First-principles data

ZnInGaO4 (space group R3m), Er_Ga center by DD-RSH-CAM (remark: this charge state isn't settled) → off-center distance of the Er dopant, charge state +2 0.16 Å